Calculated properties

Calculations on the sodium gallium telluride NaGaTe2 in I4/mcm, No. 140 with HSE06+D3 yield a mean atomic volume of 26.2 A^3/atom.